Simulation summary

Within SCAN, Mg$_{2}$Au$_{2}$AlGa (space group No. 115) (remark: doubtful: it includes the strain energy of another functional's geometry) is found to have an energy of mixing from MgAuGa and MgAuAl in the F-43m structure of -1.436 meV/atom.